Computed values

Formula, Symmetry, Functional, Result
Cu1 Ga1 Se4 Si1, "I-4, tetragonal", hybrid DFT (HSE06), calculated VBM–CBM gap 2.7 eV
Li1 Ni3 O4, "I4/mmm, tetragonal", DFT (r2SCAN), magnetic moment per atom 0.0 Bohr magnetons per atom
Pt4 Si4 Sr1 Y1, "P4mm, tetragonal", DFT (r2SCAN), average volume per atom 18 Å3/atom
Al1 H1 Sn1 Sr1, "P3m1, trigonal", DFT (r2SCAN), formation energy -0.5 eV/atom